Formula & Symmetry & Method & Remark & Highest phonon wavenumber at q = 0 (without LO–TO splitting) [cm-1] \\
\hline
TiAgCl$_6$ (titanium silver chloride) & #2 & PBEsol & without LO-TO splitting & 387 \\